compound & symmetry & lab value & method & result \\
\hline
NbMnNiIr & Pmmm, No. 47 & - & r2SCAN & net magnetization 0.59 T; Fermi-level spin polarization -77 % \\
NiRhTeO$_6$ & P4$_2$nm, No. 102 & - & r2SCAN+U & net magnetization 0.36 T \\
HfCo4Al & F-43m & - & r2SCAN & net magnetization 0.79 T; Fermi-level spin polarization -62 % \\
Fe$_3$Ni$_{12}$Ru & P4/mmm, No. 123 & - & r2SCAN & net magnetization 1.34 T; Fermi-level spin polarization -54 % \\
Ba$_3$RhIn & Pm, No. 6 & - & r2SCAN & net magnetization 0.019 T; Fermi-level spin polarization 8 % \\
monoclinic UIn$_{2}$CaTe$_{4}$ & P2/m & - & r2SCAN+rVV10 & net magnetization 0.096 T; Fermi-level spin polarization 72 % \\
Ni$_3$Ir & Pmmn, No. 59 & - & r2SCAN & net magnetization 0.86 T; Fermi-level spin polarization -64 % \\
CsCrPuO$_6$ & Imma, No. 74 & - & r2SCAN & net magnetization 0.25 T; Fermi-level spin polarization 100 % \\
YSc$_2$Ni & Cmcm, No. 63 & - & r2SCAN & net magnetization 0.14 T; Fermi-level spin polarization 19 % \\
Sc$_4$CuAl & Cm, No. 8 & - & r2SCAN & net magnetization 0.18 T; Fermi-level spin polarization 18 % \\
dirubidium chromium tetrachloride & I4/mmm, No. 139 & Rb2CrCl4 (phase not stated): saturation magnetisation = 0.227 T & r2SCAN+U+rVV10 & net magnetization 0.24 T; Fermi-level spin polarization 100 % \\
La3AsPO & P21/m & - & r2SCAN+rVV10 & net magnetization 0.015 T; Fermi-level spin polarization -32 % \\